silver tungsten sulfide (Ag$_{2}$WS$_{4}$) [P$\bar{4}$2m] by r2SCAN+rVV10 and r2SCAN → strongest infrared line 421 cm-1, strongest infrared line's intensity 396 km/mol, total infrared intensity 554 km/mol, highest polar longitudinal frequency 433 cm-1
Au$_{2}$SrGeSe$_{2}$S$_{2}$ [C2] by r2SCAN+rVV10 and r2SCAN → strongest infrared line 361 cm-1, strongest infrared line's intensity 301 km/mol, total infrared intensity 1261 km/mol, highest polar longitudinal frequency 376 cm-1
ZnFeC$_{2}$O$_{6}$ [P$\bar{1}$] by r2SCAN+U and HSE06 → strongest infrared line 1415 cm-1, strongest infrared line's intensity 3158 km/mol, total infrared intensity 7894 km/mol, highest polar longitudinal frequency 1584 cm-1
Ag3CuIn4Te8 [P-4] by r2SCAN+rVV10 and r2SCAN → strongest infrared line 165 cm-1, strongest infrared line's intensity 702 km/mol, total infrared intensity 1692 km/mol, highest polar longitudinal frequency 180 cm-1
SnCoF$_{4}$ [P$\bar{1}$] by r2SCAN+U and HSE06 → strongest infrared line 388 cm-1, strongest infrared line's intensity 251 km/mol, total infrared intensity 1868 km/mol, highest polar longitudinal frequency 514 cm-1
Ni$_{3}$Zr$_{3}$Sb$_{4}$ [I$\bar{4}$3d] by r2SCAN meta-GGA → strongest infrared line 161 cm-1, strongest infrared line's intensity 1969 km/mol, total infrared intensity 4673 km/mol, highest polar longitudinal frequency 271 cm-1
rubidium pentafluoroantimonate (Rb$_{2}$SbF$_{5}$) [Cmcm] by r2SCAN meta-GGA → strongest infrared line 353 cm-1, strongest infrared line's intensity 502 km/mol, total infrared intensity 1727 km/mol, highest polar longitudinal frequency 559 cm-1
zinc oxide (ZnO) [F$\bar{4}$3m] by r2SCAN meta-GGA → strongest infrared line 390 cm-1, strongest infrared line's intensity 1015 km/mol, total infrared intensity 1015 km/mol, highest polar longitudinal frequency 559 cm-1; vs expt.: ZnO (wurtzite, P63mc): zone-centre LO phonon 579 cm⁻¹ (A1, Raman)
zinc indium telluride (ZnIn$_{2}$Te$_{4}$) [I$\bar{4}$] by r2SCAN+rVV10 and r2SCAN → strongest infrared line 163 cm-1, strongest infrared line's intensity 380 km/mol, total infrared intensity 948 km/mol, highest polar longitudinal frequency 194 cm-1
Nb$_{2}$Mn$_{4}$O$_{9}$ [P$\bar{3}$c1] by r2SCAN+U and HSE06 → strongest infrared line 573 cm-1, strongest infrared line's intensity 4411 km/mol, total infrared intensity 14806 km/mol, highest polar longitudinal frequency 752 cm-1
ScAs$_{3}$O$_{9}$ [Cc] by r2SCAN meta-GGA → strongest infrared line 854 cm-1, strongest infrared line's intensity 1173 km/mol, total infrared intensity 9863 km/mol, highest polar longitudinal frequency 1026 cm-1
In$_{2}$MnTeO$_{8}$ [Cmmm] by r2SCAN+U and HSE06 → strongest infrared line 541 cm-1, strongest infrared line's intensity 2302 km/mol, total infrared intensity 11202 km/mol, highest polar longitudinal frequency 839 cm-1